Computed values

| Compound | Symmetry | Method | Enthalpy of mixing ΔH_mix from the Amm2 end members Ga₃AlSb₄ and In₃AlSb₄ [meV/atom] |
|---|---|---|---|
| In5GaAl2Sb8 | Imm2 | DFT-LDA | 3.310 |